H2 adsorbed on methylated amorphous SiO2 (a model of SiOCH), with 2.8 Si-CH3 and 1.4 OH per nm², carrying the product of Mo(CO)6 → Mo(CO)5* + CO (supercell area 1.45 nm², p_gas = 10 Pa) was studied in transition-state theory on optB88-vdW//r2SCAN+rVV10 (remark: not checked against measurements; one patch of a glass that a learned potential made; the slab may have a lower form), where its log10 of the equilibrium fractional coverage by the intact molecule, ignoring reactions (250 °C) equals -6.7. Tris(methylcyclopentadienyl)yttrium adsorbed on a full inhibitor layer of aniline (bound by aniline + OH* → C6H6N* + H2O; 4.2 per nm²), less one molecule per cell, on OH-terminated amorphous HfO2 (6.7 OH nm⁻²) (supercell area 1.19 nm², p_gas = 10 Pa) was studied in transition-state theory on HSE06-D3(BJ)//r2SCAN+rVV10 (remark: not checked against measurements; one patch of a glass that a learned potential made; with estimated vibrations), where its log10 of the equilibrium fractional coverage by the intact molecule, ignoring reactions (250 °C) equals -5.4.